We ran transition-state theory on RPBE//r2SCAN+rVV10 on the etch step (*O)3SiCl + HF(g) → (*O)2SiClF + *OH (HF breaking the Si-O back bond) on α-cristobalite SiO2(101) with 4.9 Cl per nm² (1.63 nm² cell) (remark: r2SCAN+rVV10 missed its lab check on barriers) and found that its log10(r/s⁻¹) for barrier crossing per vacant site from the gas at 1 Torr and 25 °C is -21.4, its log10(r/s⁻¹) for barrier crossing per vacant site from the gas at 1 Torr and 250 °C is -11.2 and its log10(r/s⁻¹) for barrier crossing per vacant site from the gas at 1 Torr and 600 °C is -5.7.

We ran transition-state theory on RPBE//r2SCAN+rVV10 on the reaction S-H* + AlMe3 → S-AlMe2* + CH4 (first ligand exchange) on Ge(100)-(2×1), with one SH and one H on each dimer, and every SH on the same side of the row (1.28 nm² cell) (remark: r2SCAN+rVV10 missed its lab check on barriers) and found that its log10(rate/s⁻¹) per free site from the gas at 1 Torr, 100 °C is -8.7, its log10(rate/s⁻¹) per free site from the gas at 1 Torr, 200 °C is -7.0, its log10(rate/s⁻¹) per free site from the gas at 1 Torr, 300 °C is -5.9 and its log10(rate/s⁻¹) per free site from the gas at 1 Torr, 400 °C is -5.1.

When the reaction N-Si(SiCl3)(NH2)2* + NH3 → N-Si(NH2)3* + SiHCl3 (co-reactant's ligand exchange; following N-H* + Si2Cl6 → N-Si(SiCl3)Cl2* + HCl and then N-Si(SiCl3)Cl2* + NH3 → N-Si(SiCl3)Cl(NH2)* + HCl and then N-Si(SiCl3)Cl(NH2)* + NH3 → N-Si(SiCl3)(NH2)2* + HCl; the grafted Si is bonded to one NH of the surface; SiCl3 = trichlorosilyl) on β-phase Si3N4(0001) at coverages of 6.0 NH2 nm⁻² and 6.0 NH nm⁻² (simulation cell of area 1.50 nm²) is calculated with transition-state theory on RPBE//r2SCAN+rVV10 (remark: r2SCAN+rVV10 missed its lab check on barriers), the log10(r/s⁻¹) per free site from the gas at 1 Torr and 100 °C is -11.0, the log10(r/s⁻¹) per free site from the gas at 1 Torr and 200 °C is -8.4, the log10(r/s⁻¹) per free site from the gas at 1 Torr and 300 °C is -6.7 and the log10(r/s⁻¹) per free site from the gas at 1 Torr and 400 °C is -5.5.

We ran transition-state theory on HSE06-D3(BJ)//r2SCAN+rVV10 with a ωB97M-V cluster correction on the etch step (*Si)2(*SiH)Si• + HBr(g) → (*Si)2(*SiH)SiBr + H(g) (the dangling bond taking Br from HBr) on Si(100)-(2×1), with one H on each dimer atom (1.18 nm² cell) (remark: r2SCAN+rVV10 missed its lab check on barriers; semilocal DFT tends to lower or remove radicals' barriers) and found that its log10(r/s⁻¹) for barrier crossing per vacant site from the gas at 1 Torr and 25 °C is -2.6, its log10(r/s⁻¹) for barrier crossing per vacant site from the gas at 1 Torr and 250 °C is 0.3, its log10(r/s⁻¹) for barrier crossing per vacant site from the gas at 1 Torr and 600 °C is 2.0, its log10 of the rate constant in s⁻¹ for reaction from the adsorbed state at 25 °C is 4.3 and its log10 of the rate constant in s⁻¹ for reaction from the adsorbed state at 250 °C is 8.4.